First-principles data

| Formula | System | Functional | Remark | Result |
|---|---|---|---|---|
| O vacancy close to the interface between SiO₂ and 4H-SiC(11̄00) | 0.4 Å into the amorphous SiO2 from interface 1, at a site bonded to 2 Si | DFT (r2SCAN) | one site in one model; the same calculation in HSE06 missed its lab check | effective correlation energy U for defect charge q = +1 -0.38 eV |
| interstitial O in the near-interface region of the Al₂O₃/Al₀.₂₅Ga₀.₇₅N(0001) system | 5.9 Å into the Al0.25Ga0.75N from interface 1, the Ga face, (0001), of Al0.25Ga0.75N against Al2O3, bonded to 1 Al + 3 Ga at charge +2, bonded to 1 Al + 2 Ga at charge -2 | hybrid DFT (HSE06) | one site in one model; includes a wider rearrangement of the stack; the defect moves or rebonds away from this site; this method missed its lab check | effective correlation energy U for defect charge q = +1 -0.01 eV; effective correlation energy U for defect charge q = 0 1.95 eV |
| nitrogen on the oxygen site near the interface of a-HfO₂ on a-InGaZn₄O₇ | 6.5 Å into the amorphous InGaZn4O7 from interface 2, at a site bonded to 1 Ga + 1 In + 2 Zn | DFT (r2SCAN) | one site in one model; includes a wider rearrangement of the stack; not converged with the cell's size; the same calculation in HSE06 missed its lab check | effective correlation energy U for defect charge q = +1 -1.05 eV; effective correlation energy U for defect charge q = 0 0.47 eV |
| vacant N site near the junction of Si₃N₄ with the (001) surface of Si | 2.3 Å into the amorphous Si3N4 from interface 2, at a site bonded to 3 Si | hybrid DFT (HSE06) | one site in one model; includes a wider rearrangement of the stack; the carrier is trapped on other atoms nearby; its rebonding leaves an atom further out short of a bond; this method missed its lab check | effective correlation energy U for defect charge q = 0 0.12 eV |
| interstitial O atom in the vicinity of the a-Al₂O₃/a-InGaZn₄O₇ interface | 0.1 Å into the amorphous Al2O3 from interface 1, bonded to 2 O at charge +2, bonded to 2 Al + 3 Zn at charge -2 | hybrid DFT (HSE06) | one site in one model; not converged with the cell's size; its depth differs with its charge; this method missed its lab check | effective correlation energy U for defect charge q = +1 -0.91 eV |